With vdW-DF2, we obtain for ZrCp(NMe2)3 adsorbed on bare cubic TaN(100), distorted (molecular adsorbate, areal density 0.65 nm⁻²) (remark: the thin slab distorts; the surface is metastable, as it has a lower form) a shortest bond from adsorbate Zr to surface N of 2.14 Å.